Computed values

monoclinic hafnium oxide, vacancy–hydrogen complex (V(Hf)–Hᵢ), M_tot = 0 μ_B at q = +1, M_tot = 1 μ_B at q = 0, metastable state at q = 0; DD-r2SCAN (remark: a lower electronic state was found; the host also self-traps holes; such values missed their lab check); vertical optical ionization energy, hole to the valence band, initial charge state +1: 6.17 eV
iPrOH adsorbed on bare β-Si3N4(0001), adsorbed without dissociation, 0.67/nm²; HSE06-D3//r2SCAN+rVV10 (remark: not checked against measurements; the surface is metastable, as it has a lower form; at best metastable, as a reacted form is lower in r2SCAN+rVV10); E_ads (negative for stable adsorption): -0.88 eV
Al₃O₃N with an amorphous structure, reaction Al-O + HCl → Al-Cl + H-O of one molecule with one Al-O bond, at one 1.76 Å bond picked as typical, with the attacked Al bonded to 2 O and 2 N, and the leaving O to 3 Al at angles of 93° and 137° to the bond, with the molecule beside it, before it reacts; r2SCAN+rVV10 (remark: a learned potential made the glass); net Bader charge of the aluminum atom under attack: 2.44 e; Bader effective charge of the departing O atom: -1.67 e; q_Bader(Cl of the molecule): -0.39 e; net Bader charge on the transferring H: 0.28 e
vanadium nitride (VN) in P6̄m2, vacancy-mediated gallium diffusion, replacing vanadium, with a vanadium-site vacancy as its partner; optB86b-vdW on r2SCAN geometries (remark: not checked against measurements; a structure wasn't relaxed in its final electronic state; activation energies built on it missed their lab check); migration energy in the (001) plane: 2.64 eV; upper bound on the migration barrier for three-dimensional diffusion: 3.01 eV; highest transition-state energy among the impurity hops, referenced to the ground-state impurity–vacancy complex: 0.94 eV
indium zinc oxide (amorphous, 1 In per 3 Zn), O atom (bonded to 1 In and 3 Zn; 3.55 Å from the defect) at an O vacancy with one H 2.5 Å away (charge -1; as H on metal; the missing O was bonded to 1 In and 3 Zn; the metals nearest to the vacant site are Zn at 1.5 Å, Zn at 1.7 Å, In at 2.1 Å, Zn at 2.1 Å and Zn at 3.1 Å); HSE06 on r2SCAN geometries (remark: such values missed their lab check; a learned potential made the glass; it may ionize in a larger cell; metals trap two of the electrons, and in HSE06 such forms are almost never as stable as charge +1); ¹⁷O NMR quadrupolar coupling parameter C_Q: 3.65 MHz
freestanding monolayer h-BN with Ru substituted at the N site; hybrid DFT (HSE06) (remark: the conduction band edge is a weakly bound state; such values missed their lab check); trap depth Ec − Et (+1/0): 4.84 eV; trap depth Ec − Et (0/−1): 1.81 eV
B solute at the Σ19(331)[11̄0] STGB in fcc Cu, solute in interstitial positions, 3.59 per nm² of boundary area; DFT (r2SCAN); minimum B–Cu separation: 2.09 Å; closest B-B approach: 2.53 Å; Bader-analysis charge state of the boron solute (negative = electrons gained): -0.29 e; dilation normal to the GB plane relative to the clean GB: 0.17 Å
AlN(101̄0) slab with a single H adsorbed on every top-layer N and a single OH on every top-layer Al, band of the Al-O stretch of OH bonded to Al (mixed with the bend of OH bonded to Al; motion of the slab's own bonds; 4 modes per cell) at the reacting site before the step O-H* + HfCl4 → O-HfCl3* + HCl, 0.9 nm² per periodic cell; r2SCAN+rVV10; intensity-weighted band centre (harmonic): 793 1/cm; ω_harm (D in place of H): 800 1/cm
bare Ti(0001), O atom (in C2H5O; bonded to C, and to 3 Ti of the surface) of reacted EtOH (split into C2H5O (on Ti) and H (on Ti)), coverage 0.84 per nm²; PBEsol ΔSCF on r2SCAN+rVV10 geometries (remark: its lab check passed, but had no case like this; other products may be lower); O 1s core-level binding energy (CLBE, Fermi-level reference, aligned to one measured peak): 532.46 eV
slab model of the monoclinic Hf₀.₅Zr₀.₅O₂ (1̄11) surface (P21/c, free-standing, 6 cation layers), Hf and Zr in alternate planes, with 2 H2O taken up on each face, doped with 2 Y for Hf and 1 O vacancy per 44 Å² cell, dopants in the outermost cation layer at the face with the higher vacuum level before doping; one-shot HSE06 on r2SCAN+rVV10 orbitals and geometries (remark: not checked against measurements; sensitive to the arrangement of H; the k-mesh can miss a band edge); ionisation energy at the face with the higher vacuum level before doping: 5.88 eV; IE on the side of the slab with the lower vacuum level before doping: 7.31 eV; EA of the face with the higher vacuum level before doping: 0.76 eV; EA on the side with the lower vacuum level before dopant incorporation: 2.20 eV; calculated band gap Eg (counting any surface states): 5.12 eV
amorphous-state HfF₄, ligand transfer F* + Al(C2H5)3 → C2H5* + AlF(C2H5)2, which hands C2H5 to a top Hf atom (originally bonded to 6 F), 1.39 nm² slab cell; ωB97M-V//r2SCAN+rVV10 (remark: not checked against measurements; one site of one small amorphous model); initial-state adsorption energy E_ads (negative values indicate binding): -1.45 eV; reaction energy from the separated reactants to the separated products: 0.14 eV; E(adsorbed products) − E(separated reactants): -1.85 eV; E_des(product): 1.99 eV
Sc(Me-amd)3 adsorbed on Al/Sc-terminated Al3Sc(111) precovered with 15.3 Al per nm², 2.03 nm² cell, Me-amd: N,N'-dimethylacetamidinate; rev-vdW-DF2 (remark: the surface itself rearranges; the layer rearranges into a higher form than its reference, and a lower one may exist); d(Sc_ads–Al_surf), shortest: 3.19 Å; d(N_ads–Al_surf), shortest: 1.96 Å; longest intra-adsorbate Sc-N bond length: 2.52 Å; longest intra-adsorbate C-N bond length: 1.47 Å; longest intra-adsorbate Sc-C bond length: 2.73 Å; largest C-C bond length inside the adsorbate: 1.51 Å
Si₀.₅Ge₀.₅(100) slab with one Si-bound OH and one Ge-bound H per dimer, alternating between the two sides of the row, surface Si atom (bonded to Si and 2 Ge, and to O of the adsorbate; 1.5 Å below the adsorbate-free surface's top heavy atom) beside reacted AlMe2(OiPr) (turned into C5H14AlO2 (with OH from the slab, on Si)), surface coverage 0.82 nm⁻²; PBEsol ΔSCF on r2SCAN+rVV10 geometries (remark: its lab check passed, but had no case like this; one random arrangement of the alloy; other products may be lower); Si 2p3/2 core ionization energy (relative to the vacuum level of the surface with no adsorbate, calibrated using one experimental peak): 104.82 eV; Si 2p3/2 CLS relative to the substrate component: 1.06 eV
single adsorbed platinum atom on (110)-oriented tantalum strained 3% in biaxial tension; RPBE (remark: not checked against measurements); lowest hopping diffusion barrier: 0.630 eV
(001) surface of monoclinic WO₃, bare at first, then loaded with 0.9 HCl per nm², 1.08 nm² slab cell; r2SCAN+rVV10 (remark: from a provisional projection); arithmetic mean of the H-O ICOHP over added H atoms bonded to 1 O: -8.20 eV; ICOBI_avg (H–O) for added H with 1 H–O bonds: 0.63
(010) β-Ga₂O₃ hydroxylated to 5.8 bridging and 5.8 terminal OH/nm², C atom (in C11H25HfN3; bonded to 3 H and N; C-N 1.45 Å; one of 5 alike) of reacted HfCp(NMe2)3 (turned into C11H25HfN3 (with H2 from the slab, on O)), surface coverage 0.73 nm⁻²; r2SCAN ΔSCF on r2SCAN+rVV10 geometries (remark: its lab check passed, but had no case like this; other products may be lower); C 1s core ionization energy (relative to the vacuum level of the surface with no adsorbate, calibrated using one experimental peak): 290.95 eV
indium gallium oxide (amorphous, 1 In per 5 Ga), O atom (neighbours Ga at 1.96 Å (which has 4 O), Ga at 1.98 Å (5 O), Ga at 2.07 Å (6 O), In at 2.28 Å (5 O); 2.75 Å from the defect) at an O vacancy holding one H (charge 0; as H on metal; the missing O was bonded to 3 Ga; nearest metals Ga at 1.8 Å, Ga at 2.1 Å, Ga at 2.1 Å, In at 3.2 Å and Ga at 3.4 Å); DFT (r2SCAN) (remark: not checked against measurements; a learned potential made the glass; it may ionize in a larger cell; this form is never the stable one in HSE06); ¹⁷O Fermi contact term: -53.4 MHz; ¹⁷O HFC tensor principal value of least magnitude: -46.4 MHz; ¹⁷O hyperfine principal value (intermediate in magnitude): -46.6 MHz; oxygen-17 principal hyperfine parameter A of largest magnitude: -67.4 MHz
low-cristobalite SiO₂ (101) facet terminated by single silanols at 4.9/nm², O atom (in F4HO2W; bonded to O and W) of the adsorbed product of the step O-WF5* + H2O2 → O-WF4(OOH)* + HF (earlier: WF6 binds at O-H and loses F as HF), surface coverage 0.61 nm⁻²; PBEsol ΔSCF on r2SCAN+rVV10 geometries (remark: its lab check passed, but had no case like this; the product may have lower forms; less sure, as electrons probably drifted into a level that the hole pulls down); O 1s core ionization energy (relative to the vacuum level of the surface with no adsorbate, calibrated using one experimental peak): 539.52 eV; O 1s CLS relative to the substrate component: 1.58 eV
SnO₂ with an amorphous structure, reaction Sn-O + HCl → Sn-Cl + H-O of one molecule with one Sn-O bond, 3-bond average, typical sites; PBE0-D3(BJ) on r2SCAN+rVV10 geometries (remark: the same calculation in r2SCAN+rVV10 missed its lab check on reaction energies; a learned potential made the glass; the search is unsure in glasses with a metal; many such bonds gave no path; at some sites the attacked bond doesn't fully break; at some sites it includes a lasting rearrangement of the glass); ΔE_rxn (vs. free molecule + empty glass, negative = favourable): 2.01 eV
tungsten (W) in Im3̄m, Mg randomly substituted for W, mean over directions with stationary atoms, 12.0 defects for every 100 sites of the host lattice; LDA + Kubo-Greenwood on PBEsol geometries (remark: spin-orbit coupling, which is left out, would probably raise it); ρ_res: 77.3 μΩ-cm; residual resistivity per unit defect concentration: 6.4 μΩ cm per % of sites
the reaction CH3CH2OH* → CH3CHOH* + H* on Ir(111) precovered with 1.9 hfac per nm², 1.61 nm² cell, hfac: hexafluoroacetylacetonate; optB88-vdW//rev-vdW-DF2 (remark: the same calculation in rev-vdW-DF2 missed its lab check on clean surfaces' barriers; the barrier may be too high, as the path starts above the reactants' lowest state); activation energy from the adsorbed reactant: 1.10 eV; reverse Ea relative to isolated adsorbed products: 0.90 eV
Rh(CH₂CHCH₂)(CO)₂* dissociation to Rh(CO)₂* + CH₂CHCH₂* on Rh-precovered RhAl(110) (Al/Rh termination, 15.8 Rh adatoms nm⁻²), slab cell with a surface area of 1.01 nm²; r2SCAN+rVV10//rev-vdW-DF2 (remark: the same calculation in rev-vdW-DF2 missed its lab check on clean surfaces' barriers; the saddle is mainly another motion than the bond's breaking); TS energy vs. gas-phase reactant: -2.87 eV
O interstitial defect near the Al₂O₃–GaN(0001) interface, 3.8 Å into the amorphous Al2O3 from interface 1, the Ga face, (0001), of GaN against Al2O3, bonded to 2 Al + 1 Ga at charge 0, bonded to 2 Al + 1 Ga at charge -2; hybrid DFT (HSE06) (remark: one site in one model; includes a wider rearrangement of the stack; the defect moves or rebonds away from this site; this method missed its lab check; includes rebonding); 1D configuration coordinate offset ΔQ, charge states 0/-2: 12.0 amu^½ Å
InGaZnO₄ with an amorphous structure, reaction In-O + HBr → In-Br + H-O of one molecule with one In-O bond, at one 2.07 Å bond picked for a low product, with the attacked In bonded to 6 O, and the leaving O to 1 Ga and 2 In at angles of 98° and 159° to the bond, in the product; r2SCAN+rVV10 (remark: a learned potential made the glass; other bonds change too; the molecule falls apart with no barrier); distance between the attacked In and the leaving O: 3.31 Å; distance between the attacked In and the Br of the molecule: 2.64 Å; internuclear distance r from the transferred H to the Br of the attacking molecule: 2.98 Å; O···H distance (leaving atom to transferred atom): 0.99 Å